Simulation summary

| formula | symmetry | system | functional | net magnetic moment [μB per atom] |
|---|---|---|---|---|
| trigonal Ir$_{2}$YO$_{6}$ | #162 | - | HISS | 0.3 |
| MoCoGa | I4mm | (110) surface, 13.7 Å film | r2SCAN | 0.4 |